DFT results

r2SCAN+U run on Fe2O2(TeO3) (space group P21/c) finished: K_0 = 102 GPa
r2SCAN run on monoclinic La6Rh3Au (space group P21/m, #11), (10-1) facet finished: E_surf = 0.6 J m-2
the study of a defect (r2SCAN, against HSE06's band edges) run on cubic Bi3Al5O12 (space group Ia-3d, #230), Ti-on-Bi substitution (Ti_Bi) finished: defect formation energy E_f (E_F at midgap, most favorable chemical potentials) = 2.64 eV, defect formation energy at mid-gap on the lowest-energy site under the most favorable growth conditions = 2.64 eV
HSE06 run on paralstonite barium calcium carbonate finished: magnetic moment = 0.0 μB/atom
r2SCAN+rVV10 run on InSbSe (space group Pm) finished: K_0 = 22 GPa
r2SCAN run on monoclinic Th3IrTe2 (space group C2/m, #12) finished: hydrogen adsorption energy calculated with the r²SCAN functional = -0.70 eV, OH adsorption energy (r2SCAN) = -2.19 eV, difference in adsorption energy (H minus OH) at the r2SCAN level = 1.48 eV
r2SCAN run on Pb5Cu10Hg3Zn2S20 (space group C2) finished: V/N = 22 Å³/atom
r2SCAN run on monoclinic Sr8LuHf7N16 (space group C2/m, #12), (13-1) facet finished: E_surf = 1.0 J m-2
r2SCAN run on orthorhombic GdPdAl (space group Pnma, #62), (100) facet finished: work function = 2.8 eV
r2SCAN run on A15 V3Co, (211) facet, no spin finished: E_surf = 3.3 J m-2
the study of a defect (r2SCAN, against HSE06's band edges) run on Ir3Si5 (space group P21/c), Mn on Ir's site finished: defect formation energy E_f (E_F at midgap, most favorable chemical potentials) = 0.00 eV
r2SCAN run on tetragonal HfFeAl5 (space group P4/mmm, #123) finished: net transport spin polarization along the majority-spin direction = 0.00 %, lowest plasma frequency ω_p along any direction = 3.05 eV, intraband plasma frequency maximised over crystal directions = 3.89 eV, resistivity scaling figure of merit ρ_0 × λ = 17.4 10⁻¹⁶ Ω m², ρ × λ (best axis) = 15.3 10⁻¹⁶ Ω m², ρ × λ (worst-case axis) = 23.7 10⁻¹⁶ Ω m²